Calculated properties

Task: estimate the PET-MAD-S 1.6 (machine-learned potential) result for Zr5GeTa2C2 (#139).
Answer: volume 18 Å³/atom

Task: estimate the DFT (r2SCAN) result for CsLaTe2O8 (#164).
Answer: volume 23 Å³/atom

Task: estimate the DFT (PBEsol) result for MnCo2Ge (#225).
Answer: volume 11 Å³/atom

Q: What does r2SCAN+rVV10 give for ReB2 (P63/mmc)?
A: The density of states within about 0.4 eV of the Fermi level is 0.348 states/eV per atom.

Q: What does LAK give for AuIn (#194)?
A: The density of states within about 0.2 eV of the Fermi level is 0.419 states/eV per atom and the mean Fermi velocity is 10.28 10⁵ m/s.

Task: estimate the DFT (PBEsol) result for Ca2Mg3Pd2 (C2/m).
Answer: formation energy -0.5 eV/atom

Task: estimate the DFT (PBEsol) result for In5N3As2 (R3m).
Answer: calculated band gap 0.0 eV

Q: What does PBEsol+U give for MnSiO3 (#148)?
A: The net magnetic moment is 0.0 μB/atom.

Q: What does DFT (r2SCAN) give for MoSe3 (Imma)?
A: The density of states within about 0.4 eV of the Fermi level is 0.654 states/eV per atom and the highest zone-centre vibration of the computed cell is 273.9 cm⁻¹.

Task: estimate the DFT (PBEsol) result for TaSi4C3Ge2 (#8).
Answer: lowest optical phonon at the zone centre (negative if imaginary) 19.77 cm⁻¹

Q: What does MS2 give for TaRu2Co (P4/mmm)?
A: The volume is 13 Å³/atom.

Q: What does DFT (PBEsol) give for Pt3Ni2In (#123)?
A: The bulk modulus is 218 GPa.

Q: What does PET-OMAD-S (machine-learned potential) give for Sn5CdS6 (#12) (remark: without LO-TO splitting)?
A: The highest zone-center phonon frequency is 221 cm-1.

Q: What does r2SCAN+rVV10 give for IrPdSi (#216)?
A: The volume is 15 Å³/atom.

Task: estimate the WC result for Ni3S (Cmcm) (+4.5% biaxial strain in the (001) plane, other dimensions held).
Answer: density of states within about 0.2 eV of the Fermi level 1.216 states/eV per atom

Q: What does hybrid DFT (HSE06) give for Ti4PdPt3Ge4 (P-43m)?
A: The volume is 17 Å³/atom.